tetragonal intermetallic MgCoAl5 (P4/mmm, No. 123) by DFT-r2SCAN -> formation enthalpy -0.17 eV atom⁻¹
hexagonal potassium osmium oxide (K2OsO4) (P-62m, No. 189) by DFT-r2SCAN -> max. atomic moment 0.73 Bohr magnetons, saturation magnetisation μ_0M_s 0.21 T
tetragonal intermetallic ScPt4Al (P4/mmm, No. 123) by DFT-r2SCAN -> formation enthalpy -1.14 eV atom⁻¹
monoclinic iridium technetium fluoride (IrTcF8) (C2/c, No. 15) by DFT-r2SCAN -> energetic preference for ferromagnetism over the lowest-lying alternative ordering -15 meV per magnetic atom
rhombohedral Pb2SbO3Cl (R3, No. 146) by HSE06+D3 -> formation enthalpy -1.10 eV atom⁻¹
K2UReO6 (Fm-3m) by DFT-r2SCAN -> max. atomic moment 1.09 Bohr magnetons, saturation magnetisation μ_0M_s 0.25 T, absolute DOS spin polarization at E_F 100 %, energetic preference for ferromagnetism over the lowest-lying alternative ordering 24.5 meV per magnetic atom
trigonal Ag2MnTeO6 (P-31c, No. 163) by DFT-r2SCAN -> mass per unit volume 6.47 g/cm^3, energy above the convex hull of competing phases -34 meV/atom, cohesive energy (E_coh) 3.94 eV atom⁻¹
rhombohedral potassium barium fluoride (KBaF3) (R3c, No. 161) by DFT-r2SCAN -> magnetization M 0.00 μB/atom